| crystal | symmetry | case | functional | remark | result |
|---|---|---|---|---|---|
| surface reaction RuCl(CO)₂_ads → Ru(CO)₂_ads + Cl_ads on single-crystal Ru(0001) | - | - | harmonic transition-state theory on rev-vdW-DF2 | this method missed its lab check on barriers; a ligand is bound by another atom than usual | log10 of the reverse reaction rate per site in s⁻¹ at unit coverages and 300 °C 8.3 |
| reaction VOCl₃ + HN(CH₃)₂ → VO(N(CH₃)₂)Cl₂ + HCl in the gas phase | - | - | ωB97X-D3(BJ) | - | reacting V-Cl bond length in reactant 1 2.12 Å; first-reactant Mayer bond order for the V–Cl bond that undergoes reaction 1.12; Hirshfeld charge of V in the first reactant 0.45 e; reacting H-N bond distance in reactant 2 1.01 Å; Mayer bond order of the reacting H-N bond in the second reactant 0.98 |
| cyclic CH₂CH₂CH₂CHCH adsorbed on the Ir(100) surface | - | - | rev-vdW-DF2 | this method missed its lab check | adsorption energy E_ads (negative = bound) -1.85 eV; formation energy referenced to gas-phase CH₄ and H₂ 2.96 eV |
| Ge4Se3S | P-1 | P on S's site, an ordered alloy | hybrid DFT (HSE06) | may be too deep; not checked against measurements | (0/-) defect level above the top of the valence band 0.17 eV; (0/-) defect level below the bottom of the conduction band 1.29 eV |
| amorphous In-Ga-Zn-O (In:Ga:Zn = 1:2:1) | - | Zn atom (bonded to 4 O; 3.69 Å from the defect) at interstitial H (charge -1; as H on metal; nearest metals Ga at 1.6 Å, Ga at 2.7 Å, Ga at 2.9 Å, Zn at 3.2 Å and Zn at 3.4 Å) | DFT (r2SCAN) | not checked against measurements; a learned potential made the glass; usually not the lowest form at this charge; without the cell's charged background, about 0.2 eV higher per unit of positive charge; with the core hole its sign may differ | initial-state Zn 1s binding energy relative to the average for zinc in the defect-free film -0.08 eV; Zn 1s BE shift (initial state only, same atom, defective minus pristine) -0.09 eV |
| a free-standing (210) film of 4 cation layers cut from brookite (Pbca) TiO2 | - | indexed on a 9.2 × 5.4 × 5.1 Å cell, with 4 H2O taken up on each face per 73 Å² cell | r2SCAN on r2SCAN+rVV10 geometries | not checked against measurements; these methods wrongly put other TiO2 phases below rutile | total energy minus the energies of bulk rutile (P42/mnm) and isolated H₂O at 0 K -59.9 meV per cation; energy of the parent bulk crystal relative to bulk rutile (P42/mnm) -28.7 meV per cation |
| reaction Ni(tmeda)(C2H4)Cl* → Ni(tmeda)Cl* + C2H4* on Al-terminated NiAl(100) | - | tmeda: tetramethylethylenediamine | r2SCAN+rVV10//rev-vdW-DF2 | the same calculation in rev-vdW-DF2 missed its lab check; a bond is so stretched that an adsorbate may be little more than its pieces; an earlier saddle may be higher; further bonds break past the saddle | forward activation barrier from the adsorbed reactant 0.11 eV |
| normal spinel magnesium aluminate | - | P incorporated on the O sublattice, under the most favourable growth conditions for the dopant, Δμ_P = -0.18 eV and Δμ_O = -4.73 eV relative to the elemental phases | r2SCAN with HSE06 band edges | an unsure finite-size correction; not checked against measurements | defect formation energy at the valence band maximum (q = +3) -3.47 eV |